crystal; system; theory; remark; result
NH2/NH-terminated amorphous Si3N4 (4.3 NH2/nm², 4.3 NH/nm²); "reaction [C2H3O2]* + TiCl4 → Cl* + [C2H3O2]TiCl3 at a full inhibitor layer of acetic acid (bound by AcOH + NH2* → C2H3O2* + NH3; 4.3 per nm²), less one molecule per cell,, A = 1.16 nm² per cell"; ωB97M-V//r2SCAN+rVV10; "not checked against measurements; its edge-sharing tetrahedra may be unusually reactive; one patch of a glass that a learned potential made; the slab has a lower form"; "transition-state energy relative to the separated reactants 0.65 eV; barrier height measured from the adsorbed state 2.17 eV; adsorbed-product state energy with respect to the isolated reactants -0.43 eV; ΔE_rxn (separated reactants → separated products) 0.28 eV"
bare ruthenium(0001); "reaction Ru(EtCp)(dmpd) → C14H19Ru* + H* (by C-H scission; Ru(EtCp)(dmpd) = (2,4-dimethylpentadienyl)(ethylcyclopentadienyl)ruthenium), A = 1.01 nm² per cell"; RPBE//r2SCAN+rVV10; "r2SCAN+rVV10 missed its lab check on barriers; a lower path may exist"; transition-state energy relative to the separated reactants 1.34 eV